Computed values

- CdHg₂SeTe₂ in Cm, #8: r2SCAN frequency of the lowest Γ-point optical mode (negative values denote imaginary frequencies) 19.39 cm^-1, direction-averaged lattice contribution to the thermal conductivity at room temperature 0.679 W/m-K, average κL at room temperature (isotopically pure) 0.680 W/m-K
- PtLa₂S in R-3m, #166, in the La₂PtSe lattice: PET-OMat-S (machine-learned potential) frequency of the lowest Γ-point optical mode (negative values denote imaginary frequencies) 54.64 cm^-1
- HfTi5W2Zn4 in I4/mmm: PBEsol frequency of the lowest Γ-point optical mode (negative values denote imaginary frequencies) 74.01 cm^-1
- Pb4SSeTe2 in R3m: PBEsol frequency of the lowest Γ-point optical mode (negative values denote imaginary frequencies) 26.68 cm^-1